Calculated properties

Formula  Symmetry  Case  Theory  Unpaired electrons (charge +2)  Unpaired electrons (charge +1)  Unpaired electrons (charge 0)  Unpaired electrons (charge -1)
lithium scandium oxide (LiScO₂)  No. 141  lithium vacancy defect (VLi)  r²SCAN with HSE06 band edges  1  0.00  1  0.00